First-principles data

* trigonal LaCu₂InO₄ (#164), ε_biax = +1.5% in the (0001) plane: SevenNet-0 (machine-learned potential) mean atomic volume 16.8 A^3/atom